DFT results

[PBEsol] V3Ga2 intermetallic (space group P4/mbm, No. 127): electronic density of states near the Fermi level (within about 0.2 eV) = 0.527 states/eV per atom, elastic stiffness c11 = 207.0 GPa, elastic stiffness c12 = 208.1 GPa, elastic stiffness c13 = 115.9 GPa, elastic stiffness c33 = 261.2 GPa, elastic stiffness c44 = 138.8 GPa
[PBEsol] Ti5IrGa2 intermetallic (space group I4/mmm, No. 139): electronic density of states near the Fermi level (within about 0.2 eV) = 0.666 states/eV per atom, arithmetic mean of the Voigt and Reuss shear moduli = 68.73 GPa, E_VRH = 179.3 GPa, elastic stiffness c11 = 261.3 GPa, elastic stiffness c12 = 95.37 GPa, elastic stiffness c13 = 121.5 GPa
[HSEsol+SOC] RuN2 (space group Pnnm), (100) surface, 8.1 Å film: electronic density of states near the Fermi level (within about 0.2 eV) = 0.288 states/eV per atom
[r2SCAN] BaAu2GaSi (space group P4/nmm), (100) surface, 4.5 Å film (remark: doubtful): electronic density of states near the Fermi level (within about 0.2 eV) = 0.396 states/eV per atom
[optPBE-vdW] calcium scandium selenide (CaScSe2) (space group P4/mmm, No. 123), (110)-oriented surface, 8.4 Å film: electronic density of states near the Fermi level (within about 0.2 eV) = 0.381 states/eV per atom
[BEEF-vdW] barium copper oxide (Ba2Cu3O5) (space group Immm, No. 71), (010)-oriented surface, 5.9 Å film: electronic density of states near the Fermi level (within about 0.2 eV) = 0.557 states/eV per atom
[r2SCAN] YFe2BSi (space group I4mm), (100) surface, 3.7 Å film: electronic density of states near the Fermi level (within about 0.2 eV) = 0.564 states/eV per atom, highest spin moment of any atom = 2.531 μB
[r2SCAN+SOC] CaMgLaAg intermetallic (space group P4mm, No. 99): electronic density of states near the Fermi level (within about 0.2 eV) = 0.780 states/eV per atom, average vF = 3.491 10⁵ m/s